Simulation summary

1. Co4NiIn5 [P4/mmm], (110) slab, 4.4 Å thick film: r2SCAN net magnetic moment 0.75 μB per atom
2. Rb2VCl4Br2 [I4/mmm], (100) slab, 10.6 Å thick film: HISS net magnetic moment 0.11 μB per atom
3. Ni [Fm-3m], (111) surface, 18.0 Å film: LDA net magnetic moment 0.62 μB per atom
4. BaSr8Ca4, (100) film, film thickness ~7 Å, plane indexed on the ordered lattice, Eu replacing the outermost Ca atoms: r2SCAN net magnetic moment 1.30 μB per atom